compound & symmetry & theory & remark & highest-frequency Γ mode without LO–TO splitting [cm⁻¹] \\
\hline
orthorhombic ordered Mg$_{0.5}$Zn$_{0.5}$S$_{0.75}$Te$_{0.25}$ & Cmmm, no. 65 & DFT (PBEsol) & without LO-TO splitting & 292 \\